{"compound": "Cu2InAlO4", "space_group": "C2/m", "system": "(010)-oriented surface, 6.1 Å film", "method": "DFT-PBE", "remark": "doubtful: it includes the strain energy of another functional's geometry", "γ_surf [J m-2]": 0.7}
{"compound": "ordered PdGe0.5Si0.5", "space_group": "Pmn21", "system": "(100)-oriented surface, 5.2 Å film", "method": "DFT-PBEsol", "mean NN distance [Å]": 2.411, "z_max − z_min of the slab's atomic positions [Å]": 3.331, "separation of the closest pair of atoms [Å]": 2.368}